Relaxed structures from a DFT study of SiH3SiH2 adsorbed on Ni-terminated δ-Ni2Si(100) (axes b < a < c) precovered with 5.7 CO per nm²

They can include metastable forms and reference structures, such as a clean host or a free molecule. Learned potentials proposed many of the starting structures, and made any amorphous part.

A slab (C6H5Ni48O6Si26), relaxed in rev-vdW-DF2 with the first 32 atoms held:
91
Lattice="10.2355 0 0 -0.551 10.2207 0 0 0 22.5" pbc="T T F"
Ni 0.311 1.679 6
Ni 7.85 4.234 6
Ni 5.154 6.789 6
Ni 2.457 9.344 6
Ni 4.737 0.949 6.646
Ni 2.041 3.504 6.646
Ni 9.58 6.059 6.646
Ni 6.883 8.614 6.646
Si 9.008 0.055 6.872
Si 6.311 2.61 6.872
Si 3.615 5.165 6.872
Si 0.918 7.72 6.872
Si 2.542 1.332 7.232
Si -0.155 3.887 7.232
Si 7.384 6.443 7.232
Si 4.687 8.998 7.232
Ni 8.507 2.226 7.459
Ni 5.81 4.782 7.459
Ni 3.114 7.337 7.459
Ni 0.417 9.892 7.459
Ni 6.777 0.401 8.104
Ni 4.081 2.956 8.104
Ni 1.384 5.511 8.104
Ni 8.923 8.067 8.104
Ni 0.762 2.154 8.508
Ni 8.3 4.709 8.508
Ni 5.604 7.264 8.508
Ni 2.907 9.819 8.508
Ni 9.268 0.329 9.154
Ni 6.571 2.884 9.154
Ni 3.874 5.439 9.154
Ni 1.178 7.994 9.154
Si 5.013 1.227 9.304
Si 2.311 3.789 9.293
Si 9.843 6.345 9.304
Si 7.157 8.899 9.351
Si 8.757 2.495 9.723
Si 6.053 5.04 9.738
Si 3.359 7.596 9.734
Si 0.661 10.158 9.726
Ni 2.803 1.597 9.878
Ni 0.097 4.157 9.888
Ni 7.628 6.708 9.909
Ni 4.953 9.254 9.903
Ni 7.264 0.922 10.643
Ni 4.562 3.453 10.668
Ni 1.856 6.008 10.66
Ni 9.401 8.577 10.665
Ni 0.244 1.623 11.077
Ni 7.772 4.14 11.092
Ni 5.055 6.692 11.092
Ni 2.367 9.276 11.071
Ni 4.678 0.878 11.51
Ni 1.983 3.435 11.485
Ni 9.515 5.99 11.51
Ni 6.822 8.496 11.597
Si 2.476 1.264 12.129
Si 10.004 3.804 12.149
Si 0.804 7.617 12.106
Si 4.564 8.923 12.14
Si 8.378 10.2 12.072
Si 6.205 2.491 12.154
Si 3.511 5.051 12.151
Si 7.331 6.312 12.175
Ni 8.455 2.173 12.634
Ni 5.759 4.715 12.628
Ni 3.031 7.282 12.615
Ni 0.366 9.856 12.6
Ni 6.655 0.262 12.959
Ni 3.957 2.824 12.993
Ni 1.266 5.363 12.979
Ni 8.797 7.929 13.069
Si 6.732 8.613 14.076
C 0.718 10.206 14.299
C 8.639 2.306 14.39
C 5.964 4.84 14.379
C 3.033 7.533 14.367
H 9.658 7.483 14.437
H 5.651 7.692 14.537
H 6.286 10.139 14.537
C 3.751 2.645 14.743
C 1.046 5.068 14.708
O 1.523 0.234 15.395
Si 8.529 7.996 15.441
O 8.761 2.373 15.533
O 6.105 4.877 15.522
O 2.978 7.709 15.504
O 0.887 4.861 15.829
O 3.625 2.542 15.882
H 8.168 6.769 16.202
H 9.197 9.018 16.287

A slab (C6H5Ni48O6Si26), relaxed in rev-vdW-DF2 with the first 32 atoms held:
91
Lattice="10.2355 0 0 -0.551 10.2207 0 0 0 22.5" pbc="T T F"
Ni 0.311 1.679 6
Ni 7.85 4.234 6
Ni 5.154 6.789 6
Ni 2.457 9.344 6
Ni 4.737 0.949 6.646
Ni 2.041 3.504 6.646
Ni 9.58 6.059 6.646
Ni 6.883 8.614 6.646
Si 9.008 0.055 6.872
Si 6.311 2.61 6.872
Si 3.615 5.165 6.872
Si 0.918 7.72 6.872
Si 2.542 1.332 7.232
Si -0.155 3.887 7.232
Si 7.384 6.443 7.232
Si 4.687 8.998 7.232
Ni 8.507 2.226 7.459
Ni 5.81 4.782 7.459
Ni 3.114 7.337 7.459
Ni 0.417 9.892 7.459
Ni 6.777 0.401 8.104
Ni 4.081 2.956 8.104
Ni 1.384 5.511 8.104
Ni 8.923 8.067 8.104
Ni 0.762 2.154 8.508
Ni 8.3 4.709 8.508
Ni 5.604 7.264 8.508
Ni 2.907 9.819 8.508
Ni 9.268 0.329 9.154
Ni 6.571 2.884 9.154
Ni 3.874 5.439 9.154
Ni 1.178 7.994 9.154
Si 5.002 1.223 9.299
Si 2.303 3.786 9.297
Si 9.847 6.336 9.296
Si 7.142 8.894 9.3
Si 6.05 5.053 9.737
Si 3.351 7.588 9.733
Si 0.675 10.146 9.737
Si 8.744 2.477 9.767
Ni 2.796 1.598 9.893
Ni 0.089 4.144 9.908
Ni 7.636 6.711 9.892
Ni 4.918 9.241 9.904
Ni 7.194 0.84 10.561
Ni 4.549 3.464 10.645
Ni 9.405 8.562 10.646
Ni 1.859 6.013 10.662
Ni 0.299 1.596 11.088
Ni 7.769 4.217 11.088
Ni 5.082 6.743 11.085
Ni 2.414 9.271 11.086
Ni 4.698 0.889 11.51
Ni 1.982 3.448 11.496
Ni 9.527 5.998 11.496
Ni 6.826 8.572 11.51
Si 6.209 2.532 12.095
Si 3.516 5.068 12.126
Si 0.826 7.616 12.127
Si 8.384 10.169 12.098
Si 2.499 1.262 12.157
Si 9.996 3.798 12.194
Si 7.317 6.396 12.157
Si 4.648 8.956 12.212
Ni 8.437 2.153 12.339
Ni 5.76 4.762 12.604
Ni 3.077 7.298 12.622
Ni 0.399 9.841 12.606
Ni 6.729 0.35 12.995
Ni 3.976 2.853 12.977
Ni 1.264 5.384 12.979
Ni 8.825 7.957 12.978
C 5.905 5.06 14.344
C 0.681 10.006 14.347
C 3.122 7.347 14.391
Si 7.89 1.583 14.494
C 3.719 2.738 14.725
C 0.974 5.081 14.698
C 8.723 7.692 14.726
Si 5.556 9.923 15.108
H 9.015 1.024 15.306
H 7.266 2.681 15.297
H 5.886 8.485 15.337
H 4.099 10.168 15.325
O 5.96 5.287 15.471
O 3.118 7.346 15.542
O 0.897 10.076 15.475
O 0.751 4.854 15.803
O 3.522 2.685 15.857
O 8.676 7.5 15.859
H 6.764 0.408 16.283

A slab (C6H5Ni48O6Si26), relaxed in rev-vdW-DF2 with the first 32 atoms held:
91
Lattice="10.2355 0 0 -0.551 10.2207 0 0 0 22.5" pbc="T T F"
Ni 0.311 1.679 6
Ni 7.85 4.234 6
Ni 5.154 6.789 6
Ni 2.457 9.344 6
Ni 4.737 0.949 6.646
Ni 2.041 3.504 6.646
Ni 9.58 6.059 6.646
Ni 6.883 8.614 6.646
Si 9.008 0.055 6.872
Si 6.311 2.61 6.872
Si 3.615 5.165 6.872
Si 0.918 7.72 6.872
Si 2.542 1.332 7.232
Si -0.155 3.887 7.232
Si 7.384 6.443 7.232
Si 4.687 8.998 7.232
Ni 8.507 2.226 7.459
Ni 5.81 4.782 7.459
Ni 3.114 7.337 7.459
Ni 0.417 9.892 7.459
Ni 6.777 0.401 8.104
Ni 4.081 2.956 8.104
Ni 1.384 5.511 8.104
Ni 8.923 8.067 8.104
Ni 0.762 2.154 8.508
Ni 8.3 4.709 8.508
Ni 5.604 7.264 8.508
Ni 2.907 9.819 8.508
Ni 9.268 0.329 9.154
Ni 6.571 2.884 9.154
Ni 3.874 5.439 9.154
Ni 1.178 7.994 9.154
Si 9.836 6.326 9.22
Si 5.006 1.224 9.316
Si 7.147 8.893 9.326
Si 2.315 3.79 9.355
Si 8.759 2.505 9.716
Si 6.053 5.037 9.728
Si 3.361 7.595 9.728
Si 0.674 10.17 9.725
Ni 2.81 1.61 9.91
Ni 0.109 4.155 9.893
Ni 7.628 6.707 9.881
Ni 4.949 9.244 9.915
Ni 7.223 0.927 10.578
Ni 9.38 8.569 10.639
Ni 4.562 3.451 10.678
Ni 1.891 5.985 10.713
Ni 2.43 9.329 11.049
Ni 0.29 1.682 11.063
Ni 7.76 4.128 11.102
Ni 5.064 6.7 11.082
Ni 9.524 6.013 11.404
Ni 4.726 0.874 11.538
Ni 1.961 3.523 11.599
Ni 6.874 8.474 11.594
Si 8.962 0.061 11.863
Si 0.904 7.73 11.904
Si 6.233 2.489 12.146
Si 3.563 5.078 12.12
Si 7.294 6.292 12.125
Si 2.492 1.303 12.161
Si 9.96 3.824 12.152
Si 4.625 8.931 12.175
Ni 8.466 2.176 12.643
Ni 3.056 7.293 12.622
Ni 0.357 9.879 12.551
Ni 5.778 4.699 12.664
Ni 6.792 0.261 12.953
Ni 3.995 2.822 13.002
Ni 8.995 7.66 13.114
Ni 0.836 5.65 13.223
Si 6.968 8.647 13.938
H 8.762 2.522 14.178
C 9.468 6.215 14.231
C 0.623 9.941 14.308
C 5.848 4.886 14.426
C 3.216 7.547 14.37
H 8.505 8.555 14.425
Si 7.808 1.239 14.716
C 3.857 2.406 14.716
C 1.589 4.992 14.704
H 6.262 7.79 14.936
O 8.999 5.738 15.198
O 0.846 9.97 15.437
O 3.32 7.728 15.503
H 8.856 0.627 15.589
H 6.851 1.952 15.615
O 5.856 4.989 15.571
O 1.965 4.598 15.714
O 3.789 2.067 15.814

A slab (C6Ni48O6Si24), relaxed in rev-vdW-DF2 with the first 32 atoms held:
84
Lattice="10.2355 0 0 -0.551 10.2207 0 0 0 22.5" pbc="T T F"
Ni 0.311 1.679 6
Ni 7.85 4.234 6
Ni 5.154 6.789 6
Ni 2.457 9.344 6
Ni 4.737 0.949 6.646
Ni 2.041 3.504 6.646
Ni 9.58 6.059 6.646
Ni 6.883 8.614 6.646
Si 9.008 0.055 6.872
Si 6.311 2.61 6.872
Si 3.615 5.165 6.872
Si 0.918 7.72 6.872
Si 2.542 1.332 7.232
Si -0.155 3.887 7.232
Si 7.384 6.443 7.232
Si 4.687 8.998 7.232
Ni 8.507 2.226 7.459
Ni 5.81 4.782 7.459
Ni 3.114 7.337 7.459
Ni 0.417 9.892 7.459
Ni 6.777 0.401 8.104
Ni 4.081 2.956 8.104
Ni 1.384 5.511 8.104
Ni 8.923 8.067 8.104
Ni 0.762 2.154 8.508
Ni 8.3 4.709 8.508
Ni 5.604 7.264 8.508
Ni 2.907 9.819 8.508
Ni 9.268 0.329 9.154
Ni 6.571 2.884 9.154
Ni 3.874 5.439 9.154
Ni 1.178 7.994 9.154
Si 5.008 1.224 9.321
Si 2.31 3.785 9.3
Si 9.846 6.343 9.3
Si 7.144 8.899 9.321
Si 6.051 5.047 9.734
Si 3.346 7.582 9.745
Si 0.668 10.146 9.734
Si 8.738 2.471 9.795
Ni 2.799 1.597 9.895
Ni 0.092 4.148 9.892
Ni 7.635 6.714 9.895
Ni 4.91 9.233 9.907
Ni 7.182 0.828 10.515
Ni 4.592 3.45 10.678
Ni 1.854 6.008 10.664
Ni 9.388 8.604 10.678
Ni 0.33 1.601 11.081
Ni 7.771 4.249 11.081
Ni 5.079 6.721 11.08
Ni 2.392 9.267 11.081
Ni 4.675 0.882 11.529
Ni 1.991 3.45 11.497
Ni 9.529 6.006 11.497
Ni 6.819 8.548 11.529
Si 3.52 5.057 12.141
Si 0.815 7.62 12.142
Si 2.491 1.258 12.163
Ni 8.445 2.162 12.219
Si 6.214 2.506 12.211
Si 10.011 3.814 12.172
Si 7.313 6.388 12.163
Si 4.636 8.944 12.209
Si 8.358 10.173 12.21
Ni 5.765 4.755 12.634
Ni 3.066 7.287 12.596
Ni 0.392 9.846 12.634
Ni 6.706 0.326 12.859
Ni 3.964 2.842 13.002
Ni 1.27 5.391 12.986
Ni 8.815 7.945 13.002
C 3.245 7.478 14.346
C 5.933 4.998 14.379
C 0.618 10.034 14.38
C 3.683 2.691 14.744
C 1.046 5.157 14.727
C 8.675 7.658 14.744
O 6.02 5.16 15.515
O 3.352 7.594 15.486
O 0.766 10.137 15.516
O 3.484 2.589 15.872
O 0.887 4.993 15.854
O 8.58 7.457 15.873
